Relaxed structures from a DFT study of Mn substituting for Ti at the coincidence interface of C54 TiSi2(001) with Ti-terminated TiN(111)

They can include metastable forms and reference structures, such as a clean host or a free molecule. Learned potentials proposed many of the starting structures, and made any amorphous part.

A slab (MnN57Si84Ti117, net moment 8.1 μB), relaxed in r2SCAN with the first 59 atoms held:
259
Lattice="11.873 4.1324 0 2.3153 12.3972 0 0 0 33.44" pbc="T T F"
N 5.993 2.881 12.629
N 10.833 10.036 12.637
N 9.554 12.662 12.638
N 11.152 15.067 12.637
N 1.489 0.721 12.671
N 3.136 3.07 12.661
N 10.489 5.062 12.72
N 7.623 5.269 12.656
N 4.684 5.479 12.679
N 1.853 5.725 12.714
N 12.097 7.457 12.729
N 9.222 7.666 12.7
N 6.315 7.886 12.724
N 3.45 8.088 12.681
N 7.937 10.29 12.687
N 5.061 10.464 12.736
N 2.166 10.709 12.698
N 12.441 12.46 12.67
N 6.671 12.865 12.661
Ti 6.109 4.567 13.722
Ti 10.93 11.698 13.731
Ti 4.564 2.109 13.843
Ti 7.717 6.919 13.849
Ti 9.324 9.356 13.83
Ti 5.141 12.143 13.834
Ti 1.655 2.391 13.873
Ti 8.968 4.285 13.901
Ti 3.227 4.673 13.916
Ti 4.81 7.104 13.888
Ti 1.941 7.447 13.91
Ti 12.232 9.164 13.885
Ti 3.497 9.743 13.884
Ti 8.077 11.992 13.892
Ti 2.341 12.381 13.874
Ti 12.467 14.15 13.855
Ti 9.672 14.332 13.866
Ti 10.572 6.721 13.986
Ti 6.492 9.552 13.988
Si 6.182 6.657 16.047
Si 10.833 9.557 16.049
Si 13.532 13.508 16.039
Si 8.488 13.602 16.032
Si 1.203 1.204 16.094
Si 3.486 2.709 16.054
Si 8.522 5.519 16.061
Si 8.543 10.79 16.062
Si 3.856 11.013 16.078
Si 10.798 15.091 16.07
Ti 6.071 3.892 16.218
Si 3.765 5.577 16.19
Si 1.316 6.602 16.196
Ti 10.915 12.4 16.217
Ti 1.279 3.96 16.28
Ti 10.782 3.991 16.3
Ti 3.899 8.213 16.301
Ti 8.494 8.15 16.286
Ti 6.212 12.269 16.264
Si 6.184 9.599 16.443
Si 10.831 6.714 16.457
Ti 4.488 2.155 6.504
Ti 1.608 2.373 6.511
Ti 8.991 4.333 6.507
Ti 6.106 4.551 6.503
Ti 3.222 4.767 6.507
Ti 10.603 6.722 6.513
Ti 7.722 6.941 6.51
Ti 4.84 7.161 6.512
Ti 1.958 7.377 6.51
Ti 12.215 9.114 6.511
Ti 9.335 9.328 6.511
Ti 6.455 9.548 6.514
Ti 3.575 9.77 6.515
Ti 10.95 11.723 6.502
Ti 8.069 11.939 6.505
Ti 5.189 12.158 6.512
Ti 2.312 12.38 6.511
Ti 12.569 14.12 6.505
Ti 9.687 14.336 6.499
N 2.988 1.429 7.669
N 7.487 3.607 7.662
N 4.602 3.824 7.663
N 1.723 4.041 7.671
N 11.983 5.781 7.675
N 9.105 5.998 7.674
N 6.219 6.217 7.67
N 3.337 6.436 7.67
N 10.717 8.386 7.674
N 7.835 8.604 7.674
N 4.955 8.823 7.676
N 2.077 9.044 7.673
N 12.332 10.782 7.669
N 9.449 10.995 7.667
N 6.569 11.213 7.671
N 3.691 11.435 7.677
N 11.066 13.393 7.661
N 8.183 13.608 7.662
N 12.685 15.787 7.67
Ti 1.488 0.704 8.904
Ti 5.984 2.88 8.884
Ti 3.102 3.097 8.897
Ti 10.485 5.057 8.91
Ti 7.602 5.276 8.893
Ti 4.717 5.49 8.892
Ti 1.841 5.707 8.904
Ti 12.099 7.447 8.909
Ti 9.216 7.665 8.908
Ti 6.334 7.882 8.91
Ti 3.455 8.1 8.91
Ti 10.832 10.054 8.895
Ti 7.947 10.27 8.903
Ti 5.069 10.488 8.909
Ti 2.19 10.711 8.903
Ti 12.447 12.45 8.89
Ti 9.564 12.664 8.885
Ti 6.682 12.879 8.895
Ti 11.183 15.062 8.893
N 4.486 2.15 10.164
N 1.604 2.374 10.187
N 8.989 4.336 10.173
N 6.1 4.553 10.16
N 3.214 4.766 10.177
N 10.604 6.72 10.19
N 7.723 6.94 10.186
N 4.831 7.161 10.185
N 1.955 7.378 10.178
N 12.216 9.111 10.184
N 9.331 9.321 10.183
N 6.448 9.542 10.194
N 3.571 9.766 10.191
N 10.947 11.72 10.165
N 8.058 11.936 10.171
N 5.184 12.152 10.183
N 12.565 14.125 10.172
N 9.678 14.332 10.156
N 14.18 16.515 10.19
Ti 7.493 3.609 11.425
Ti 4.593 3.826 11.432
Ti 6.208 6.224 11.443
Ti 12.336 10.777 11.444
Ti 9.438 10.984 11.431
Ti 11.062 13.397 11.429
Ti 8.186 13.605 11.437
Ti 2.983 1.427 11.451
Ti 1.724 4.044 11.482
Ti 11.985 5.787 11.489
Ti 9.107 5.997 11.475
Ti 3.337 6.426 11.472
Ti 10.722 8.378 11.473
Ti 7.82 8.6 11.484
Ti 4.952 8.828 11.498
Ti 2.057 9.044 11.457
Ti 6.563 11.204 11.478
Ti 3.681 11.436 11.461
Ti 12.684 15.79 11.473
Ti 4.931 1.941 18.238
Ti 12.069 14.341 18.223
Si 7.367 3.348 18.288
Si 2.593 3.354 18.34
Si 4.872 4.688 18.314
Ti 7.312 6.079 18.32
Si 2.537 8.787 18.335
Ti 9.69 10.205 18.315
Si 2.576 11.589 18.321
Si 12.114 11.594 18.303
Si 9.62 12.945 18.285
Si 4.859 12.962 18.307
Si 9.642 4.731 18.375
Ti 2.557 6.068 18.39
Ti 12.093 6.057 18.427
Si 4.994 7.456 18.412
Si 9.688 7.476 18.433
Si 7.31 8.81 18.427
Si 12.007 8.81 18.397
Ti 4.898 10.226 18.41
Si 7.351 11.555 18.364
Si 4.984 3.321 20.444
Si 7.241 12.961 20.444
Si 12.01 12.967 20.41
Ti 9.642 14.345 20.431
Si 12.055 15.715 20.423
Si 0.169 0.518 20.509
Ti 2.564 1.946 20.483
Si 2.528 4.677 20.511
Si 7.259 4.669 20.464
Ti 4.935 6.051 20.51
Ti 9.679 6.07 20.527
Si 7.342 7.448 20.526
Si 2.604 7.461 20.494
Si 12.094 7.477 20.524
Si 4.909 8.805 20.517
Si 9.651 8.837 20.525
Ti 2.56 10.197 20.47
Ti 7.315 10.212 20.524
Ti 12.068 10.226 20.489
Si 4.957 11.629 20.504
Si 9.719 11.621 20.454
Si 10.878 13.654 22.526
Si 13.183 15.03 22.545
Si 6.118 2.625 22.606
Ti 3.771 4.011 22.618
Ti 8.533 4.025 22.562
Si 1.412 5.396 22.644
Si 6.177 5.383 22.628
Si 10.941 5.412 22.602
Si 3.71 6.766 22.634
Ti 6.117 8.131 22.645
Ti 10.874 8.141 22.648
Si 3.758 9.52 22.643
Si 6.059 10.877 22.608
Si 10.813 10.869 22.575
Ti 3.723 12.278 22.632
Ti 8.468 12.269 22.592
Ti 13.213 12.262 22.566
Si 6.129 13.669 22.583
Si 1.366 2.626 22.664
Si 8.465 6.752 22.668
Si 8.514 9.52 22.676
Si 13.27 13.676 24.636
Si 10.796 14.997 24.628
Si 3.791 2.605 24.738
Ti 10.912 4 24.692
Ti 6.096 12.278 24.713
Ti 10.842 12.281 24.67
Si 8.536 13.645 24.742
Si 1.459 1.247 24.797
Ti 6.157 4.005 24.819
Si 8.588 5.345 24.761
Si 3.745 5.402 24.753
Si 6.133 6.735 24.768
Si 10.903 6.723 24.766
Si 1.294 6.8 24.751
Ti 3.72 8.133 24.834
Si 6.088 9.549 24.763
Si 10.845 9.563 24.753
Si 3.662 10.898 24.774
Si 8.415 10.913 24.779
Ti 1.385 4.022 24.853
Ti 8.492 8.131 24.869
Mn 12.027 14.333 26.44
Ti 2.497 6.17 26.848
Ti 5.096 1.957 26.865
Si 2.763 3.144 26.883
Si 7.607 3.186 26.867
Si 4.734 4.779 26.897
Ti 7.388 5.973 26.856
Ti 12.089 5.954 26.904
Si 5.143 7.343 26.91
Si 9.913 7.372 26.893
Si 2.26 8.95 26.875
Si 7.108 8.985 26.903
Si 11.865 8.967 26.884
Ti 4.787 10.196 26.89
Ti 9.651 10.323 26.89
Si 7.187 11.637 26.942
Si 12.013 11.845 26.946
Si 9.877 13.077 26.929
Si 9.723 4.417 26.962
Si 2.303 11.455 26.956
Si 5.024 12.906 26.959

A slab (MnN57Si84Ti117, net moment 8.1 μB), relaxed in r2SCAN with the first 59 atoms held:
259
Lattice="11.873 4.1324 0 2.3153 12.3972 0 0 0 33.44" pbc="T T F"
N 5.993 2.881 12.629
N 10.833 10.036 12.637
N 9.554 12.662 12.638
N 11.152 15.067 12.637
N 1.489 0.721 12.671
N 3.136 3.07 12.661
N 10.489 5.062 12.72
N 7.623 5.269 12.656
N 4.684 5.479 12.679
N 1.853 5.725 12.714
N 12.097 7.457 12.729
N 9.222 7.666 12.7
N 6.315 7.886 12.724
N 3.45 8.088 12.681
N 7.937 10.29 12.687
N 5.061 10.464 12.736
N 2.166 10.709 12.698
N 12.441 12.46 12.67
N 6.671 12.865 12.661
Ti 6.109 4.567 13.722
Ti 10.93 11.698 13.731
Ti 4.564 2.109 13.843
Ti 7.717 6.919 13.849
Ti 9.324 9.356 13.83
Ti 5.141 12.143 13.834
Ti 1.655 2.391 13.873
Ti 8.968 4.285 13.901
Ti 3.227 4.673 13.916
Ti 4.81 7.104 13.888
Ti 1.941 7.447 13.91
Ti 12.232 9.164 13.885
Ti 3.497 9.743 13.884
Ti 8.077 11.992 13.892
Ti 2.341 12.381 13.874
Ti 12.467 14.15 13.855
Ti 9.672 14.332 13.866
Ti 10.572 6.721 13.986
Ti 6.492 9.552 13.988
Si 6.182 6.657 16.047
Si 10.833 9.557 16.049
Si 13.532 13.508 16.039
Si 8.488 13.602 16.032
Si 1.203 1.204 16.094
Si 3.486 2.709 16.054
Si 8.522 5.519 16.061
Si 8.543 10.79 16.062
Si 3.856 11.013 16.078
Si 10.798 15.091 16.07
Ti 6.071 3.892 16.218
Si 3.765 5.577 16.19
Si 1.316 6.602 16.196
Ti 10.915 12.4 16.217
Ti 1.279 3.96 16.28
Ti 10.782 3.991 16.3
Ti 3.899 8.213 16.301
Ti 8.494 8.15 16.286
Ti 6.212 12.269 16.264
Si 6.184 9.599 16.443
Si 10.831 6.714 16.457
Ti 4.488 2.155 6.504
Ti 1.608 2.373 6.511
Ti 8.99 4.333 6.507
Ti 6.106 4.551 6.503
Ti 3.222 4.767 6.507
Ti 10.603 6.722 6.513
Ti 7.722 6.941 6.51
Ti 4.84 7.161 6.512
Ti 1.958 7.377 6.51
Ti 12.215 9.114 6.511
Ti 9.335 9.328 6.511
Ti 6.455 9.548 6.514
Ti 3.575 9.77 6.515
Ti 10.95 11.723 6.502
Ti 8.069 11.939 6.505
Ti 5.189 12.158 6.512
Ti 2.312 12.38 6.511
Ti 12.569 14.12 6.505
Ti 9.687 14.336 6.499
N 2.988 1.429 7.669
N 7.487 3.607 7.662
N 4.602 3.824 7.663
N 1.723 4.041 7.671
N 11.983 5.781 7.675
N 9.105 5.998 7.674
N 6.219 6.217 7.67
N 3.337 6.436 7.67
N 10.717 8.386 7.674
N 7.835 8.604 7.674
N 4.955 8.823 7.676
N 2.077 9.044 7.672
N 12.332 10.782 7.669
N 9.449 10.995 7.667
N 6.569 11.213 7.671
N 3.691 11.435 7.677
N 11.066 13.393 7.661
N 8.183 13.608 7.662
N 12.685 15.787 7.67
Ti 1.488 0.704 8.904
Ti 5.984 2.88 8.884
Ti 3.102 3.097 8.897
Ti 10.485 5.057 8.91
Ti 7.602 5.276 8.893
Ti 4.717 5.49 8.892
Ti 1.841 5.707 8.904
Ti 12.099 7.447 8.909
Ti 9.216 7.665 8.908
Ti 6.334 7.882 8.91
Ti 3.455 8.1 8.91
Ti 10.832 10.054 8.895
Ti 7.947 10.27 8.903
Ti 5.069 10.488 8.909
Ti 2.19 10.711 8.903
Ti 12.447 12.45 8.89
Ti 9.565 12.665 8.885
Ti 6.682 12.879 8.895
Ti 11.183 15.062 8.893
N 4.486 2.15 10.164
N 1.604 2.374 10.188
N 8.989 4.336 10.173
N 6.1 4.553 10.16
N 3.214 4.766 10.177
N 10.604 6.72 10.19
N 7.723 6.94 10.186
N 4.831 7.16 10.185
N 1.955 7.378 10.178
N 12.216 9.111 10.184
N 9.33 9.321 10.183
N 6.448 9.542 10.194
N 3.571 9.765 10.191
N 10.947 11.72 10.165
N 8.058 11.936 10.171
N 5.184 12.152 10.183
N 12.565 14.125 10.172
N 9.678 14.332 10.156
N 14.18 16.515 10.19
Ti 7.493 3.609 11.425
Ti 4.593 3.827 11.432
Ti 6.208 6.224 11.443
Ti 12.336 10.777 11.444
Ti 9.438 10.984 11.431
Ti 11.062 13.397 11.428
Ti 8.186 13.605 11.437
Ti 2.983 1.427 11.451
Ti 1.724 4.044 11.482
Ti 11.985 5.787 11.489
Ti 9.107 5.997 11.475
Ti 3.337 6.426 11.472
Ti 10.722 8.378 11.472
Ti 7.82 8.6 11.484
Ti 4.952 8.828 11.498
Ti 2.057 9.044 11.457
Ti 6.563 11.204 11.478
Ti 3.681 11.436 11.461
Ti 12.684 15.79 11.474
Ti 4.928 1.94 18.222
Ti 12.066 14.34 18.239
Si 7.366 3.344 18.288
Si 2.593 3.361 18.332
Si 4.879 4.696 18.302
Ti 7.315 6.078 18.32
Si 2.536 8.794 18.343
Ti 9.693 10.204 18.315
Si 2.574 11.585 18.328
Si 12.121 11.602 18.314
Si 9.619 12.941 18.285
Si 4.857 12.959 18.3
Si 9.645 4.725 18.386
Ti 2.561 6.08 18.39
Ti 12.094 6.057 18.426
Si 4.998 7.463 18.409
Si 9.69 7.474 18.433
Si 7.312 8.809 18.426
Si 12.011 8.818 18.4
Ti 4.899 10.226 18.41
Si 7.353 11.549 18.354
Si 4.983 3.318 20.405
Si 7.251 12.961 20.415
Si 12.009 12.962 20.448
Ti 9.665 14.334 20.431
Si 0.164 0.52 20.512
Ti 2.561 1.948 20.464
Si 2.519 4.686 20.493
Si 7.277 4.665 20.461
Ti 4.928 6.056 20.495
Ti 9.68 6.072 20.532
Si 7.342 7.448 20.525
Si 2.595 7.471 20.512
Si 12.085 7.479 20.519
Si 4.9 8.807 20.522
Si 9.651 8.837 20.526
Ti 2.558 10.199 20.489
Ti 7.315 10.213 20.519
Ti 12.061 10.231 20.503
Si 4.954 11.63 20.5
Si 9.737 11.617 20.457
Si 12.066 15.715 20.452
Si 6.115 2.628 22.525
Si 6.129 13.649 22.541
Si 1.364 2.627 22.641
Ti 3.781 4.02 22.565
Ti 8.526 4.013 22.597
Si 1.411 5.384 22.631
Si 6.182 5.414 22.579
Si 10.934 5.404 22.613
Si 3.709 6.754 22.646
Ti 6.121 8.141 22.648
Ti 10.877 8.151 22.646
Si 6.053 10.869 22.597
Si 10.818 10.899 22.624
Ti 3.716 12.266 22.631
Ti 8.461 12.258 22.557
Ti 13.223 12.271 22.619
Si 10.876 13.656 22.606
Si 13.183 15.009 22.587
Si 8.479 6.762 22.679
Si 3.757 9.522 22.666
Si 8.528 9.531 22.666
Si 3.724 2.605 24.634
Si 8.514 13.681 24.624
Ti 6.153 3.999 24.672
Ti 10.898 4.003 24.716
Ti 6.082 12.282 24.689
Si 13.204 13.675 24.74
Si 10.773 15.034 24.745
Si 1.459 1.25 24.773
Ti 1.402 4.015 24.832
Si 3.828 5.351 24.752
Si 8.579 5.369 24.784
Si 1.377 6.746 24.753
Si 6.149 6.72 24.756
Si 10.908 6.733 24.764
Si 10.862 9.547 24.767
Si 6.092 9.56 24.764
Si 3.661 10.902 24.797
Si 8.408 10.938 24.758
Ti 10.837 12.276 24.818
Ti 3.737 8.127 24.856
Ti 8.503 8.152 24.869
Mn 4.966 1.945 26.438
Ti 2.626 5.98 26.848
Si 2.86 3.196 26.874
Si 7.116 3.202 26.932
Si 4.979 4.432 26.947
Si 9.806 4.639 26.946
Ti 7.34 5.959 26.894
Ti 12.208 6.083 26.891
Si 5.137 7.332 26.886
Si 9.885 7.292 26.904
Si 7.09 8.927 26.893
Si 11.852 8.932 26.909
Si 2.356 8.999 26.885
Ti 4.902 10.327 26.903
Ti 9.609 10.31 26.855
Si 12.258 11.496 26.897
Si 9.386 13.093 26.863
Ti 11.897 14.32 26.866
Si 2.412 11.636 26.958
Si 7.27 11.86 26.959
Si 5.133 13.088 26.953

A slab (N57Si84Ti118, net moment 10.6 μB), relaxed in r2SCAN with the first 59 atoms held:
259
Lattice="11.873 4.1324 0 2.3153 12.3972 0 0 0 33.44" pbc="T T F"
N 5.993 2.881 12.629
N 10.833 10.036 12.637
N 9.554 12.662 12.638
N 11.152 15.067 12.637
N 1.489 0.721 12.671
N 3.136 3.07 12.661
N 10.489 5.062 12.72
N 7.623 5.269 12.656
N 4.684 5.479 12.679
N 1.853 5.725 12.714
N 12.097 7.457 12.729
N 9.222 7.666 12.7
N 6.315 7.886 12.724
N 3.45 8.088 12.681
N 7.937 10.29 12.687
N 5.061 10.464 12.736
N 2.166 10.709 12.698
N 12.441 12.46 12.67
N 6.671 12.865 12.661
Ti 6.109 4.567 13.722
Ti 10.93 11.698 13.731
Ti 4.564 2.109 13.843
Ti 7.717 6.919 13.849
Ti 9.324 9.356 13.83
Ti 5.141 12.143 13.834
Ti 1.655 2.391 13.873
Ti 8.968 4.285 13.901
Ti 3.227 4.673 13.916
Ti 4.81 7.104 13.888
Ti 1.941 7.447 13.91
Ti 12.232 9.164 13.885
Ti 3.497 9.743 13.884
Ti 8.077 11.992 13.892
Ti 2.341 12.381 13.874
Ti 12.467 14.15 13.855
Ti 9.672 14.332 13.866
Ti 10.572 6.721 13.986
Ti 6.492 9.552 13.988
Si 6.182 6.657 16.047
Si 10.833 9.557 16.049
Si 13.532 13.508 16.039
Si 8.488 13.602 16.032
Si 1.203 1.204 16.094
Si 3.486 2.709 16.054
Si 8.522 5.519 16.061
Si 8.543 10.79 16.062
Si 3.856 11.013 16.078
Si 10.798 15.091 16.07
Ti 6.071 3.892 16.218
Si 3.765 5.577 16.19
Si 1.316 6.602 16.196
Ti 10.915 12.4 16.217
Ti 1.279 3.96 16.28
Ti 10.782 3.991 16.3
Ti 3.899 8.213 16.301
Ti 8.494 8.15 16.286
Ti 6.212 12.269 16.264
Si 6.184 9.599 16.443
Si 10.831 6.714 16.457
Ti 4.488 2.155 6.504
Ti 1.608 2.373 6.511
Ti 8.991 4.333 6.507
Ti 6.106 4.551 6.503
Ti 3.222 4.767 6.507
Ti 10.603 6.722 6.513
Ti 7.722 6.941 6.51
Ti 4.84 7.161 6.512
Ti 1.958 7.377 6.51
Ti 12.215 9.114 6.511
Ti 9.335 9.328 6.511
Ti 6.455 9.548 6.514
Ti 3.575 9.77 6.515
Ti 10.95 11.723 6.502
Ti 8.069 11.939 6.505
Ti 5.189 12.158 6.512
Ti 2.312 12.38 6.511
Ti 12.569 14.12 6.505
Ti 9.687 14.336 6.499
N 2.988 1.429 7.669
N 7.487 3.607 7.662
N 4.602 3.824 7.663
N 1.723 4.041 7.671
N 11.983 5.781 7.675
N 9.105 5.998 7.674
N 6.219 6.217 7.67
N 3.337 6.436 7.67
N 10.717 8.386 7.674
N 7.835 8.604 7.674
N 4.955 8.823 7.676
N 2.077 9.044 7.673
N 12.332 10.782 7.669
N 9.449 10.995 7.667
N 6.569 11.213 7.671
N 3.691 11.435 7.677
N 11.066 13.393 7.662
N 8.183 13.608 7.662
N 12.685 15.787 7.67
Ti 1.488 0.704 8.904
Ti 5.984 2.88 8.884
Ti 3.102 3.097 8.897
Ti 10.485 5.057 8.91
Ti 7.602 5.276 8.893
Ti 4.717 5.49 8.892
Ti 1.841 5.707 8.904
Ti 12.099 7.447 8.909
Ti 9.216 7.665 8.908
Ti 6.334 7.882 8.91
Ti 3.455 8.1 8.91
Ti 10.832 10.054 8.895
Ti 7.947 10.27 8.903
Ti 5.069 10.488 8.909
Ti 2.19 10.711 8.903
Ti 12.447 12.45 8.89
Ti 9.564 12.664 8.885
Ti 6.682 12.879 8.895
Ti 11.183 15.062 8.893
N 4.486 2.15 10.164
N 1.604 2.374 10.188
N 8.989 4.336 10.173
N 6.1 4.553 10.16
N 3.214 4.766 10.177
N 10.604 6.72 10.19
N 7.723 6.94 10.186
N 4.831 7.16 10.185
N 1.955 7.378 10.178
N 12.216 9.111 10.184
N 9.33 9.321 10.183
N 6.448 9.542 10.194
N 3.571 9.766 10.191
N 10.947 11.72 10.165
N 8.058 11.936 10.171
N 5.184 12.152 10.183
N 12.565 14.125 10.173
N 9.678 14.332 10.156
N 14.18 16.515 10.19
Ti 7.493 3.609 11.425
Ti 4.593 3.826 11.432
Ti 6.208 6.224 11.443
Ti 12.336 10.777 11.444
Ti 9.438 10.984 11.431
Ti 11.062 13.397 11.428
Ti 8.186 13.605 11.437
Ti 2.983 1.427 11.451
Ti 1.724 4.044 11.482
Ti 11.985 5.787 11.489
Ti 9.107 5.997 11.475
Ti 3.337 6.426 11.472
Ti 10.722 8.378 11.473
Ti 7.82 8.6 11.484
Ti 4.952 8.828 11.498
Ti 2.057 9.044 11.457
Ti 6.563 11.204 11.478
Ti 3.681 11.436 11.461
Ti 12.684 15.79 11.474
Ti 4.929 1.94 18.233
Ti 12.066 14.341 18.238
Si 7.366 3.343 18.29
Si 2.593 3.357 18.335
Si 4.877 4.691 18.306
Ti 7.314 6.076 18.318
Si 2.537 8.793 18.339
Ti 9.693 10.208 18.315
Si 2.575 11.586 18.325
Si 12.12 11.601 18.312
Si 9.618 12.945 18.287
Si 4.857 12.961 18.302
Si 9.643 4.725 18.382
Ti 2.56 6.076 18.39
Ti 12.093 6.056 18.425
Si 4.997 7.46 18.405
Si 9.689 7.475 18.43
Si 7.313 8.812 18.423
Si 12.011 8.817 18.397
Ti 4.899 10.227 18.409
Si 7.353 11.554 18.359
Si 4.988 3.321 20.425
Si 7.246 12.957 20.434
Si 12.003 12.964 20.442
Ti 9.659 14.337 20.438
Si 12.063 15.718 20.447
Si 0.167 0.518 20.508
Ti 2.568 1.946 20.472
Si 2.532 4.681 20.499
Si 7.276 4.664 20.461
Ti 4.932 6.056 20.495
Ti 9.684 6.072 20.526
Si 7.34 7.447 20.514
Si 2.593 7.468 20.505
Si 12.091 7.478 20.513
Si 4.901 8.807 20.512
Si 9.654 8.84 20.518
Ti 2.554 10.199 20.483
Ti 7.311 10.213 20.518
Ti 12.061 10.23 20.498
Si 4.954 11.63 20.5
Si 9.724 11.621 20.462
Si 1.365 2.626 22.634
Si 6.119 2.622 22.555
Ti 3.78 4.01 22.598
Ti 8.524 4.011 22.596
Si 1.416 5.389 22.618
Si 6.181 5.406 22.582
Si 10.936 5.401 22.604
Si 3.712 6.759 22.634
Ti 6.12 8.14 22.63
Ti 10.879 8.149 22.632
Si 3.756 9.517 22.647
Si 6.054 10.875 22.598
Si 10.812 10.894 22.609
Ti 3.718 12.27 22.631
Ti 8.461 12.269 22.589
Ti 13.22 12.274 22.606
Si 6.124 13.656 22.571
Si 10.874 13.658 22.597
Si 13.181 15.014 22.578
Si 8.478 6.768 22.659
Si 8.524 9.525 22.653
Si 3.761 2.592 24.712
Ti 6.157 4.013 24.701
Ti 10.898 4.005 24.715
Si 6.151 6.731 24.737
Si 10.911 6.727 24.743
Si 1.352 6.751 24.738
Si 6.086 9.549 24.744
Si 10.883 9.543 24.75
Ti 6.076 12.268 24.714
Si 8.48 13.691 24.704
Si 13.2 13.684 24.719
Si 10.776 15.019 24.739
Si 1.457 1.265 24.771
Ti 1.399 4.021 24.809
Si 3.823 5.373 24.752
Si 8.585 5.378 24.761
Ti 3.731 8.13 24.84
Si 3.652 10.894 24.774
Si 8.411 10.915 24.757
Ti 10.839 12.269 24.791
Ti 8.506 8.15 24.852
Si 2.767 3.299 26.835
Ti 2.614 6.073 26.832
Ti 9.617 10.214 26.841
Si 9.478 12.975 26.825
Ti 4.969 1.946 26.891
Si 7.312 3.392 26.883
Si 9.768 4.62 26.924
Si 5.01 4.655 26.912
Ti 7.413 6.093 26.869
Ti 12.161 6.085 26.895
Si 5.131 7.318 26.88
Si 9.9 7.33 26.879
Si 11.897 8.914 26.899
Si 2.336 8.957 26.86
Si 7.097 8.953 26.883
Ti 4.825 10.189 26.879
Si 12.203 11.516 26.891
Si 7.232 11.632 26.918
Si 2.45 11.654 26.933
Si 4.939 12.891 26.906
Ti 11.941 14.321 26.871
